Simulation summary

AM05 predicts that Zr substituting for La in LaPtBN (P4/nmm) (1 in 8) (remark: doubtful: it includes the strain energy of another functional's geometry) has a substitutional energy of 1.15 eV.

HSE06 predicts that a substitutional In impurity at the Al site in MnAlSi (P4/nmm) (1 in 8) (remark: doubtful) has a substitutional energy of 0.71 eV.

LDA gives a substitutional As impurity at the Se site (site 2 of 4) in ordered Cd0.625Hg0.375S0.5Se0.5 (R3m) (1 in 12) (remark: doubtful: it includes the strain energy of another functional's geometry) a substitutional energy of 1.24 eV.

r2SCAN predicts that a substitutional Ba impurity at the La site (next to 12 Ge) in La2IrGe3 (P6/mmm) (1 in 8) has a substitutional energy of 1.11 eV.